At the r2SCAN+rVV10 level, non-crystalline SiMgOxNy (Si:Mg = 78:22, O:N = 22:78) (remark: a learned potential made the glass; this method failed its lab check; its conductivities tend to be low) shows a thermal conductivity at 100 K from Allen-Feldman theory of 0.487 W m-1 K-1, a thermal conductivity at 150 K from Allen-Feldman theory of 0.779 W m-1 K-1, a thermal conductivity at 200 K from Allen-Feldman theory of 1.00 W m-1 K-1, a thermal conductivity at 250 K from Allen-Feldman theory of 1.17 W m-1 K-1, a thermal conductivity at 400 K from Allen-Feldman theory of 1.45 W m-1 K-1 and a thermal conductivity at 500 K from Allen-Feldman theory of 1.55 W m-1 K-1.

According to r2SCAN+rVV10, amorphous La50Zr50 oxynitride with 30% N (remark: a learned potential made the glass) has a density ρ of 5.84 g/cc.